crystal	system	method	remark	migration barrier of the pair of substitutional Bi and a vacancy on Cu sites (along [-101]) [eV]	migration barrier of the pair of substitutional Bi and a vacancy on Cu sites (along [1-21]) [eV]
boundary diffusion of Bi along the commensurate (coincidence) Cu(111)/3C-SiC(111) interface, Si termination	13:9 surface unit cells, twist angle 13.9°, in-plane strain in SiC of -1.4% and -1.4%	PBEsol	the same calculation in r2SCAN missed its lab check; an idealized interface	1.16	1.16